First-principles data

r2SCAN predicts that diffusion of the pair of substitutional W and a vacancy on Ti sites along the (011) twin boundary in C54 TiSi2 (axes labelled shortest to longest as a, b, c) (remark: not checked against measurements) has a defect formation energy at the boundary minus that of the same defect in bulk TiSi₂ of -0.39 eV.